crystal; symmetry; functional; mean nearest-neighbour (NN) distance of tantalum for a coordination number of 6 [Å]
O4TaTi; P2_1/c, No. 14; PBE; 2.011
Hf2NbTaTiC5; Imm2; r²SCAN; 2.240